Simulation summary

r²SCAN+rVV10 gives the reaction Mo(C6H6)2 → C12H11Mo* + H* (by C-H scission) on bare C54-phase TiSi2(001) (slab cell with a surface area of 1.57 nm²) (remark: not checked against measurements; a structure isn't fully relaxed; the slab has a lower form) an adsorbed-product state energy with respect to the isolated reactants of -2.80 eV. optB88-vdW//rev-vdW-DF2 gives SiH2CH3* → SiHCH3* + H* on Mo(110) (remark: not checked against measurements) an energy change of the surface reaction, each species adsorbed on its own of -0.37 eV.